First-principles data

## triclinic C16H18Br2N2NiO2S4 (space group #2)
r²SCAN+rVV10 results
net spin moment: 0.04 Bohr magnetons per atom

## tetragonal CaIr4B4 (space group #86)
DFT (r2SCAN) results
Ir 5d orbital occupancy per atom: 7.9
occupied Ir 5d band centre relative to EF: -4.04 eV
B 2p orbital occupancy per atom: 2.6
occupied B 2p band centre relative to EF: -5.29 eV

## monoclinic Rb2Li2CeO4 (space group #12)
DFT (r2SCAN) results
conduction-band effective mass along b: 12 m_0

## orthorhombic Sc6Ir5In (space group #71)
DFT (r2SCAN) results
hyperbolic window width: 0.00 eV
avg. Im ε_inter for λ from 800 to 2500 nm: 75

## trigonal ordered Mg0.2Zn0.8Te (space group #156)
r²SCAN+rVV10 results
K0: 48 GPa

## tetragonal MgNi4P2 (space group #136)
DFT (r2SCAN) results
Ni 3d orbital occupancy per atom: 8.9
occupied Ni 3d band centre relative to EF: -2.39 eV
P 3p orbital occupancy per atom: 4.0
occupied P 3p band centre relative to EF: -5.45 eV

## triclinic NaCm(SeO4)2 (space group #2)
DFT (r2SCAN) results
zz component of the Na electric-field-gradient tensor in its principal axis system: 1.06 ×10²¹ V/m²
asymmetry parameter η of the Na EFG tensor: 0.29
unsigned quadrupole coupling constant (QCC) of Na: 2.68 MHz
frequency of the uppermost Na NQR line: 1.36 MHz

## monoclinic Ca3AsP (space group #15)
r²SCAN+rVV10 shifted to the HSE06 gap results
computed offset of the absorption onset above the band gap: 0.29 eV
energy at which direct absorption first reaches 10 per micrometre: 2.39 eV
direct contribution to the absorption coefficient at 589 nm: 1.1 per μm
ideal solar cell efficiency η (thickness L = 0.5 μm, direct absorption): 20.0 %

## tetragonal Ta3BC2 (space group #139)
DFT (r2SCAN) results
imaginary part of the dielectric constant due to interband transitions at 3 eV: 9.4
imaginary part of the dielectric constant due to interband transitions at 5 eV: 14

## orthorhombic La5Sb4Te (space group #71)
r²SCAN+rVV10 results
K0: 58 GPa

## monoclinic CsH2BrF8 (space group #12)
DFT (r2SCAN) results
average electron effective mass: 17.00 m_0

## Ba3SiO5 (space group I4/mcm)
hybrid DFT (HSE06) results
computed bandgap: 5.01 eV

## triclinic C11H13FN2O5 (space group #2)
r²SCAN+rVV10 results
second-order elastic constant C11: 25.6 GPa
second-order elastic constant C12: 11.2 GPa
second-order elastic constant C13: 18.4 GPa
second-order elastic constant C22: 18.9 GPa
second-order elastic constant C23: 8.6 GPa
second-order elastic constant C33: 88.0 GPa

## monoclinic Na2Fe(CO3)(PO4) (space group #11)
r²SCAN+U results
zz component of the Na electric-field-gradient tensor in its principal axis system: 0.98 ×10²¹ V/m²
asymmetry parameter η of the Na EFG tensor: 0.99
unsigned quadrupole coupling constant (QCC) of Na: 2.46 MHz
frequency of the uppermost Na NQR line: 1.42 MHz
zz component of the Fe electric-field-gradient tensor in its principal axis system: -0.95 ×10²¹ V/m²
asymmetry parameter η of the Fe EFG tensor: 0.68

## trigonal EuFeTeO6 (space group #163)
hybrid DFT (HSE06) results
largest unsigned sphere-projected magnetic moment among europium sites: 5.92 μ_B
largest unsigned sphere-projected magnetic moment among iron sites: 4.05 μ_B

## Ho4CoCd (space group F-43m)
DFT (r2SCAN) results
K0: 62 GPa